First-principles data

At the r2SCAN+SOC level, BaN₆Zr₄ [Cmcm] shows a valence-band spin splitting Δ_v of 0.00 meV, a valence-band spin-splitting coefficient α of 0.00 eV Å, a conduction-band spin splitting Δ_c of 0.00 meV and a spin-splitting parameter α of the conduction band of 0.00 eV Å. At the r2SCAN+SOC level, CdF₆K₂Zn [Fm3̄m] shows a valence-band spin splitting Δ_v of 0.00 meV, a valence-band spin-splitting coefficient α of 0.00 eV Å, a conduction-band spin splitting Δ_c of 0.00 meV and a spin-splitting parameter α of the conduction band of 0.00 eV Å. At the r2SCAN+SOC level, monazite-type O₄PY shows a valence-band spin splitting Δ_v of 0.00 meV, a valence-band spin-splitting coefficient α of 0.00 eV Å, a conduction-band spin splitting Δ_c of 0.00 meV and a spin-splitting parameter α of the conduction band of 0.00 eV Å. According to r2SCAN+SOC, α-Bi₂O₅Se has a valence-band spin splitting Δ_v of 0.00 meV, a conduction-band spin splitting Δ_c of 56 meV and a spin-splitting parameter α of the conduction band of 0.39 eV Å. At the r2SCAN+SOC level, C₅H₅NICl [P2₁/m] shows a valence-band spin splitting Δ_v of 0.00 meV, a valence-band spin-splitting coefficient α of 0.00 eV Å, a conduction-band spin splitting Δ_c of 0.00 meV and a spin-splitting parameter α of the conduction band of 0.00 eV Å. At the r2SCAN+SOC level, In3Ga2F9 [R-3c] shows a valence-band spin splitting Δ_v of 0.00 meV, a valence-band spin-splitting coefficient α of 0.00 eV Å, a conduction-band spin splitting Δ_c of 0.00 meV and a spin-splitting parameter α of the conduction band of 0.00 eV Å. At the r2SCAN+SOC level, MgNiO₆Y₂ [P2₁/c] shows a valence-band spin splitting Δ_v of 0.00 meV, a valence-band spin-splitting coefficient α of 0.00 eV Å, a conduction-band spin splitting Δ_c of 0.00 meV and a spin-splitting parameter α of the conduction band of 0.00 eV Å. According to r2SCAN+SOC, Ga₂H₈KLi [R3̄] has a valence-band spin splitting Δ_v of 0.00 meV, a valence-band spin-splitting coefficient α of 0.00 eV Å, a conduction-band spin splitting Δ_c of 0.00 meV and a spin-splitting parameter α of the conduction band of 0.00 eV Å. According to r2SCAN+SOC, RbTl2CuO2 [Pnnm] has a valence-band spin splitting Δ_v of 0.00 meV, a valence-band spin-splitting coefficient α of 0.00 eV Å, a conduction-band spin splitting Δ_c of 0.00 meV and a spin-splitting parameter α of the conduction band of 0.00 eV Å. According to r2SCAN+SOC, Na₂SbScSe₄ [P2/m] has a valence-band spin splitting Δ_v of 0.00 meV, a valence-band spin-splitting coefficient α of 0.00 eV Å, a conduction-band spin splitting Δ_c of 0.00 meV and a spin-splitting parameter α of the conduction band of 0.00 eV Å. According to r2SCAN+SOC, sodalite-type Al₃BrGe₃Li₄O₁₂ has a valence-band spin splitting Δ_v of 0.00 meV and a conduction-band spin splitting Δ_c of 0.00 meV. At the r2SCAN+SOC level, bromellite (BeO) shows a valence-band spin splitting Δ_v of 0.00 meV and a conduction-band spin splitting Δ_c of 0.00 meV.